Nb2WSi2 (P4/mbm), (100) surface, 9.8 Å film / r2SCAN / surface energy 2.52 J/m2
Y2Te3(100) surface (No. 70), 8.6 Å thick film / r²SCAN+SOC (remark: doubtful: it includes the strain energy of another functional's geometry) / surface energy 0.70 J/m2
In2GeS (I-42d), (110) surface, 8.5 Å film / sX-LDA (remark: doubtful: it includes the strain energy of another functional's geometry) / surface energy 0.55 J/m2
Ta4FePt(101) surface (No. 124), 3.9 Å thick film / PBEsol / surface energy 2.85 J/m2
TaNiGa (P-62m), (10-10) surface, 16.3 Å film / r2SCAN / surface energy 2.73 J/m2
LaBiO2Te (I4mm), (100) surface, 6.1 Å film / HSE03 (remark: doubtful: it includes the strain energy of another functional's geometry) / surface energy 0.87 J/m2
Ti5Co(10-10) surface (No. 194), 14.1 Å thick film / WC (remark: doubtful: it includes the strain energy of another functional's geometry) / surface energy 2.07 J/m2
Sr2Ni2Sn2N(010) surface (No. 12), 8.3 Å thick film / SevenNet-l3i5 (machine-learned potential) / surface energy 0.76 J/m2
U2Co3Si(10-10) surface (No. 194), 13.1 Å thick film / LDA (remark: doubtful: it includes the strain energy of another functional's geometry) / surface energy 2.70 J/m2
TiVWMn(110) surface (No. 216), 8.5 Å thick film / r2SCAN / surface energy 2.81 J/m2
Sc2Se3(001) surface (No. 70), 11.4 Å thick film / PET-MAD-S 1.6 (machine-learned potential) / surface energy 0.51 J/m2
InGaTe(11-20) surface (No. 156), 6.2 Å thick film / LDA (remark: doubtful: it includes the strain energy of another functional's geometry) / surface energy 0.41 J/m2
GdPt2Ge2(100) surface (No. 129), 8.5 Å thick film / PBEsol / surface energy 1.17 J/m2
SrCu2Si2(100) surface (No. 139), 8.3 Å thick film / r2SCAN / surface energy 1.17 J/m2
TaNi4Ga (C2/m), (100) surface, 4.2 Å film / HISS (remark: doubtful: it includes the strain energy of another functional's geometry) / surface energy 2.04 J/m2
BaMgAg(100) surface (No. 139), 7.1 Å thick film / r2SCAN / surface energy 0.53 J/m2
Ta5Rh4Pt(101) surface (No. 123), 11.2 Å thick film / HSE06 (remark: doubtful: it includes the strain energy of another functional's geometry) / surface energy 2.78 J/m2
VAu(010) surface (No. 11), 6.9 Å thick film / r2SCAN / surface energy 1.50 J/m2
In4GaTe3Se2(010) surface (No. 160), 6.3 Å thick film / r2SCAN (remark: doubtful: it includes the strain energy of another functional's geometry) / surface energy 0.24 J/m2
MgAgCuIn(110) surface (No. 216), 6.9 Å thick film / PBEsol (remark: doubtful: the cells may differ in a second way, such as a distortion that only some of them made, so their differences needn't come from the stated change) / surface energy 0.89 J/m2
TaW(110) surface (No. 227), 9.1 Å thick film / EAM (force field) / surface energy 2.29 J/m2
SrNbNO2 (I4cm), (100) surface, 11.1 Å film / PBEsol / surface energy 1.18 J/m2
MgHg4SeTe4(010) surface (No. 44), 9.1 Å thick film / LDA (remark: doubtful: it includes the strain energy of another functional's geometry) / surface energy 0.36 J/m2
Au3Ag4 (Immm), (010) surface, 6.1 Å film / HSE12s (remark: doubtful: it includes the strain energy of another functional's geometry) / surface energy 0.92 J/m2
Ti2CrZn(110) surface (No. 123), 8.7 Å thick film / PBEsol / surface energy 2.29 J/m2
Cu6InSn(11-20) surface (No. 187), 13.6 Å thick film / r²SCAN+D3(BJ) / surface energy 1.57 J/m2
TiTaB3(001) surface (No. 63), 10.7 Å thick film / r2SCAN / surface energy 3.82 J/m2
Mn3Ge(10-11) surface (No. 194), 15.0 Å thick film / PBEsol (remark: doubtful) / surface energy 2.43 J/m2
HfZr2Rh2NiAl3(010) surface (No. 38), 12.1 Å thick film / r²SCAN+rVV10 / surface energy 2.40 J/m2
NbWMo2 (F-43m), (110) surface, 6.7 Å film / r2SCAN / surface energy 3.16 J/m2
In2S(10-10) surface (No. 157), 11.4 Å thick film / PBEsol / surface energy 0.34 J/m2
CaY2As2(100) surface (No. 127), 11.6 Å thick film / PBEsol / surface energy 1.45 J/m2